DFT results

Crystal  Case  Theory  Remark  E_rem, lowest value among the sites found, any ligands sourced from the surface [eV]
initially bare Ge(100), with buckled dimers (p(2×2)), after adsorbing 0.8 O per nm²  removal of one surface atom as GeO(g), 1.28 nm² cell  RPBE//r²SCAN+rVV10  not checked against measurements; a rebuilt layer, which a real surface needn't reach; an upper bound  2.11
initially bare Si0.5Ge0.5(100), with buckled dimers (p(2×2)), after adsorbing 4.9 HCl per nm²  removal of one surface atom as GeH(g), 1.23 nm^2 surface supercell  HSE06//r²SCAN+rVV10  not checked against measurements; a rebuilt layer, which a real surface needn't reach; an upper bound; one random arrangement of the alloy  5.21